First-principles data

Compound; Symmetry; System; Method; Remark; Result
NaCl-type LaP; -; Tb atom occupying a La lattice site (Tb_{La}), optimal growth conditions for forming the defect; r2SCAN+rVV10 with HSE06 band edges; -; formation energy at the VBM for charge state 0 0.24 eV
rhombohedral DyOF; -; Mg atom occupying a Dy lattice site (Mg_{Dy}); r2SCAN with HSE06 band edges; further charges may be stable; "number of unpaired electrons outside 4f shells in charge state 0 1; number of unpaired electrons outside 4f shells in charge state -1 0.00"
Th5Bi3; P63/mcm; (10-11) surface, ending in Bi over Th; r2SCAN+rVV10; -; work function Φ 3.39 eV
Mg3TeSe2; #9; (33-1) surface, top layer Mg, then Mg2TeSe2, from the bulk band edges; HSE; -; electron affinity 3.22 eV
Al8C3N4; R-3m; dilute Zr solute on Al's site; r²SCAN; with a chemical potential of -0.39 eV for the replaced atom; enthalpy of dissolution of the solute from its elemental form -0.80 eV
Na5Nd4Si4O16F; I-4; F vacancy, in the growth that favours it most; r2SCAN with HSE06 band edges; further charges may be stable; midgap formation energy -1.04 eV
CuPN2; I-42d; -; r²SCAN; -; calculated lowest direct bandgap 2.38 eV
Mg2(BO3)F; #62; native F interstitial (F_{i}), optimal growth conditions for forming the defect; r2SCAN with HSE06 band edges; further charges may be stable; midgap formation energy 2.06 eV
Sr2Zn2O2SeS; #156; Li atom occupying a Zn lattice site (Li_{Zn}), crystallographic site 1c: x/a = 2/3, y/b = 1/3, z/c = 0.26; r2SCAN with HSE06 band edges; further charges may be stable; "acceptor level (0/−1) above E_v 0.40 eV; acceptor level (0/−1) below E_c 2.70 eV"
CaZnFe(AsO4)2(O2); #2; (112) surface, top layer half a layer of Ca, then O; r2SCAN+U; -; "local moment on the oxygen atoms nearest the surface 0.06 Bohr magnetons; local moment on the iron atoms nearest the surface 3.13 Bohr magnetons"
ZnSeO3; #62; O vacancy (V_{O}), 8d: 0.19, 0.08, 0.37; HSE; further charges may be stable; "double donor level (+2/+1) above E_v 1.74 eV; double donor level (+2/+1) below E_c 3.44 eV; donor level (+1/0) above E_v 2.03 eV; donor level (+1/0) below E_c 3.14 eV; transition level (0/−2) above E_v 3.45 eV; transition level (0/−2) below E_c 1.73 eV"
yttrium ruthenium iridium boride (Y2Ru4IrB4); #69; (111) surface, top layer half a layer of Ru, then Y; r²SCAN; -; outward shift δz of outer Ru atoms with respect to mid-slab -0.19 Å
4H-SiC; -; Ta atom occupying a C lattice site (Ta_{C}), position 2a, x/a = 0, y/b = 0, z/c = 0.19; r2SCAN with HSE06 band edges; -; luminescence band width at 300 K for capture of an electron by the defect with charge +2 0.42 eV
monoclinic Ga2O3; -; Zn–C defect pair (Zn_{Ga}–C_{O}); HSE; -; "M_tot (q = +3) 0 Bohr magnetons; M_tot (q = 0) 1 Bohr magnetons; M_tot (q = -1) 0 Bohr magnetons; M_tot (q = -2) 1 Bohr magnetons"
yttrium aluminum carbide (YAl3C3); #194; neutral C vacancy (V_{C}), 4f (1/3, 2/3, z) with z = 0.09, C-rich chemical potentials; r²SCAN; -; ΔE_f 1.31 eV
α-NaFeO2-type SrHfN2; -; -; r²SCAN; -; E_form -1.60 eV atom⁻¹